With PBEsol on r2SCAN+rVV10 geometries, we obtain for an unsupported 8-cation-layer (011) slab cleaved from ferroelectric o-HfO2 (Pca21) (c is the polar axis, O adatoms bound as peroxide, 1 per 37 Å² on each surface) (remark: not checked against measurements; includes the effect of the field from its faces' net charge; it may have no barrier to the lower form; only metastable) an excess energy per surface area (mean of both faces, relative to the crystal and free O2 at 0 K) of 1.748 J/m² and an energy relative to the bulk monoclinic (P21/c) phase and free O2 at 0 K of 566.4 meV per cation.